When CH4 adsorbed on bare GaAs(110) (coverage 0.74 per nm², intact) is calculated with r2SCAN+rVV10, the minimum nonbonded C(ads)···Ga(surf) distance is 3.20 Å and the largest change in carbon-hydrogen bond length on adsorption is 0.005 Å.